DFT results

Q: What does DFT (r2SCAN) give for AgSn(SO4)2 in R-3?
A: The K0 is 45 GPa.